Computed values

We ran r²SCAN+rVV10 on Cs6BaBr8 (R-3) and found that its compression modulus is 15 GPa.

We ran r²SCAN on Au2In2TeS3 (C2) and found that its V/N is 26.9 Å3/atom.